DFT results

formula, symmetry, functional, remark, formation energy referenced to the C2/m phases of Ga₂Te₅ and Ga₂S₅ [meV per atom]
Ga₂TeS₄, C2/m, rVV10, doubtful: the cell and its end members may not have kept one structure, -126.1